DFT results

When a C atom (in C8H18N2W; bonded to N and 3 C; one of 2 alike) of the adsorbed product of the step O-H* + O-W(NtBu)2(NMe2)* → (O)2W(NtBu)2* + HNMe2 (earlier: W(NtBu)2(NMe2)2 binds at O-H and loses NMe2 as HNMe2) on amorphous SiO2 with 4.1 OH per nm² (coverage 0.69 per nm²) is calculated with HSE06 ΔSCF on r2SCAN+rVV10 geometries (remark: not checked against measurements; one small patch, and a learned potential made the glass; the surface is metastable, as it has a lower form; the product may have lower forms), the core-level C 1s binding-energy shift (relative to C bonded to N and 3 C in gaseous W(NtBu)2(NMe2)2) is 0.04 eV. We ran HSE06 ΔSCF on r2SCAN+rVV10 geometries on a C atom (in C9H24HfN3; bonded to 2 H, N and C; one of 3 alike) of the adsorbed product of the step O-H* + Hf(NEtMe)4 → O-Hf(NEtMe)3* + HNEtMe on hydroxylated m-HfO2(-111) with terminal and bridging OH coverages of 2.3 and 2.3 nm⁻² (θ = 0.76 nm⁻²) (remark: not checked against measurements; the product may have lower forms) and found that its carbon 1s core-electron binding energy shift (ΔCEBE) from C bonded to 2 H, N and C in gaseous tetrakis(ethylmethylamino)hafnium is -0.44 eV. We ran r2SCAN ΔSCF on r2SCAN+rVV10 geometries on a C atom (bonded to 3 H and C; one of 3 alike) of intact adsorbed (2,4-dimethylpentadienyl)(ethylcyclopentadienyl)ruthenium on O(2×2)/Ru(0001) surface with hcp-site O at 1/4 ML coverage (θ = 0.99 nm⁻²) (remark: not checked against measurements; the hole is probably overscreened in this small cell) and found that its core-level C 1s binding-energy shift (relative to C bonded to 3 H and C in gaseous Ru(EtCp)(dmpd), 1.51 Å from its heavy neighbour, after adding the adsorbate-free surface's work function) is -0.17 eV and its final-state (screening) part of the C 1s shift (relative to C bonded to 3 H and C in gaseous Ru(EtCp)(dmpd), 1.51 Å from its heavy neighbour, after adding the adsorbate-free surface's work function) is -1.65 eV. We ran PBEsol ΔSCF on r2SCAN+rVV10 geometries on a C atom (in C2H5; bonded to 2 H and C, and to 3 Mo of the surface; one of 2 alike) of the adsorbed product of the step ZnEt* → Zn* + Et* (earlier: ZnEt2 dissociates at its bond to Et) on bare Mo(110) surface (θ = 0.89 nm⁻²) (remark: not checked against measurements; the product may have lower forms) and found that its C 1s core-electron binding energy shift (ΔCEBE) from C bonded to 3 H and C in an isolated ZnEt2 molecule, with the adsorbate-free slab's work function added is -0.93 eV. When a C atom (in a molecule with no bond to the surface; bonded to H and 2 O) of intact adsorbed HCOOH on surface-hydroxylated (0001) α-Al2O3 (areal density of bridging OH = 15.3 nm⁻²) (θ = 0.73 nm⁻²) is calculated with PBEsol ΔSCF on r2SCAN+rVV10 geometries (remark: not checked against measurements; less sure, as electrons probably drifted into a level that the hole pulls down), the ΔBE(C 1s) vs. C bonded to H and 2 O in HCOOH(g) is -2.15 eV. When a C atom (in C4H10Al; bonded to 3 H and C; one of 2 alike) of the adsorbed product of the step Si-H* + AlEt3 → Si-AlEt2* + C2H6 on Si(100)-(2×1) with the dangling bond of every dimer atom saturated by one H (θ = 0.85 nm⁻²) is calculated with PBEsol ΔSCF on r2SCAN+rVV10 geometries (remark: not checked against measurements; the product may have lower forms), the C 1s CLS (zero at C attached to 3 H and C in gas-phase AlEt3) is -0.88 eV.